First-principles data

yttrium scandium magnesium nitride YSc2MgN (P4/mmm) by r2SCAN => mean imaginary dielectric constant ε₂ due to interband transitions at wavelengths of 800 to 2500 nm 19
intermetallic Pt9ZnSn2 (P4/mmm) by r2SCAN => mean imaginary dielectric constant ε₂ due to interband transitions at wavelengths of 800 to 2500 nm 31
intermetallic Mg2Pd5 (C2/c) by r2SCAN => mean imaginary dielectric constant ε₂ due to interband transitions at wavelengths of 800 to 2500 nm 39
intermetallic Rh2IrSn4 (C2/m) by r2SCAN => mean imaginary dielectric constant ε₂ due to interband transitions at wavelengths of 800 to 2500 nm 21
titanium tantalum aluminum carbide TiTa3Al2C2 (P3m1) by r2SCAN => mean imaginary dielectric constant ε₂ due to interband transitions at wavelengths of 800 to 2500 nm 26
Pd2AgAl (P4/mmm) by r2SCAN => mean imaginary dielectric constant ε₂ due to interband transitions at wavelengths of 800 to 2500 nm 20
Pd7AlGe2 (I4/mmm) by r2SCAN => mean imaginary dielectric constant ε₂ due to interband transitions at wavelengths of 800 to 2500 nm 41
scandium bismuth selenide Sc2BiSe (R-3m) by r2SCAN => mean imaginary dielectric constant ε₂ due to interband transitions at wavelengths of 800 to 2500 nm 14
BaPt4Sn2 (I4/mcm) by r2SCAN => mean imaginary dielectric constant ε₂ due to interband transitions at wavelengths of 800 to 2500 nm 25
BiY6Sb2Se3 (C2/m) by r²SCAN+rVV10 => mean imaginary dielectric constant ε₂ due to interband transitions at wavelengths of 800 to 2500 nm 6.4
intermetallic MnFeAl2 (Pmmm) by r2SCAN => mean imaginary dielectric constant ε₂ due to interband transitions at wavelengths of 800 to 2500 nm 28
TaNi2TeSe2 (P21/m) by r²SCAN+rVV10 => mean imaginary dielectric constant ε₂ due to interband transitions at wavelengths of 800 to 2500 nm 11
intermetallic Pd8SnBi2 (C2/m) by r2SCAN => mean imaginary dielectric constant ε₂ due to interband transitions at wavelengths of 800 to 2500 nm 40
calcium gold silicide CaAu2Si2 (I4/mmm) by r2SCAN => mean imaginary dielectric constant ε₂ due to interband transitions at wavelengths of 800 to 2500 nm 16
ytterbium iridium silicide YbIr2Si2 (I4/mmm) by r2SCAN => mean imaginary dielectric constant ε₂ due to interband transitions at wavelengths of 800 to 2500 nm 30
PdCu4 (P42/m) by r2SCAN => mean imaginary dielectric constant ε₂ due to interband transitions at wavelengths of 800 to 2500 nm 23
palladium copper silicide Pd8Cu2Si (C2/m) by r2SCAN => mean imaginary dielectric constant ε₂ due to interband transitions at wavelengths of 800 to 2500 nm 45
rutile-type CrO2 by r²SCAN+U => mean imaginary dielectric constant ε₂ due to interband transitions at wavelengths of 800 to 2500 nm 13
magnesium platinum germanide Mg2PtGe (P63/mmc) by r2SCAN => mean imaginary dielectric constant ε₂ due to interband transitions at wavelengths of 800 to 2500 nm 17
Pd4La2GeSb3 (P-4m2) by r2SCAN => mean imaginary dielectric constant ε₂ due to interband transitions at wavelengths of 800 to 2500 nm 27
Sc4SbTe3 (Cmmm) by r²SCAN+rVV10 => mean imaginary dielectric constant ε₂ due to interband transitions at wavelengths of 800 to 2500 nm 6.1
intermetallic Y2MgRh2 (Immm) by r2SCAN => mean imaginary dielectric constant ε₂ due to interband transitions at wavelengths of 800 to 2500 nm 29
Al2InPt2PdZr3 (Amm2) by r2SCAN => mean imaginary dielectric constant ε₂ due to interband transitions at wavelengths of 800 to 2500 nm 26
intermetallic Pt3Cu4 (Imm2) by r2SCAN => mean imaginary dielectric constant ε₂ due to interband transitions at wavelengths of 800 to 2500 nm 50